Simulation summary

formula & symmetry & system & method & result \\
\hline
Eu2BiSb2 & Immm & under 0.5 GPa & PBEsol & cell parameter a 4.394 angstrom; b-axis lattice constant 7.652 angstrom; c 8.742 angstrom; ρ_calc 8.547 g/cm3; average nearest-neighbor distance 3.173 angstrom; shortest Eu–neighbor distance in the first coordination shell 3.282 angstrom \\
Sb3Se4 & R-3m & - & r2SCAN+D3(BJ) & cell parameter a 4.197 angstrom; c 37.11 angstrom; ρ_calc 5.995 g/cm3; average nearest-neighbor distance 2.838 angstrom \\